Simulation summary

With RPBE ΔSCF on r²SCAN+rVV10 geometries, we obtain for a surface Co atom (bonded to H and 9 Co, and to Si of the adsorbate; 0.1 Å above the adsorbate-free surface's top heavy atom) beside reacted SiHCl3 (split into Cl2Si (on Co), H (on Co) and Cl (on Co)) on clean Co(0001) (surface concentration Γ = 1.19 nm⁻²) (remark: its lab check passed, but had no case like this; other products may be lower; about the mean of a spin-split line) a Co 2p3/2 relative binding energy (substrate line set to zero) of -0.05 eV.

Calculations on a surface Co atom (bonded to 7 Si, and to Si of the adsorbate; 0.5 Å below the adsorbate-free surface's top heavy atom) beside reacted SiH4 (split into SiH3 (on Co) and H (on Co and Si)) on clean CoSi2(111) with the surface stacking sequence Si/Co/Si (surface concentration Γ = 0.91 nm⁻²) with r²SCAN ΔSCF on r²SCAN+rVV10 geometries (remark: its lab check passed, but had no case like this; other products may be lower) yield a Co 2p3/2 relative binding energy (substrate line set to zero) of 0.00 eV, an initial-state Co 2p3/2 chemical shift referenced to the substrate signal of 0.10 eV and a core-hole screening contribution to the Co 2p3/2 BE shift relative to the substrate signal of -0.10 eV.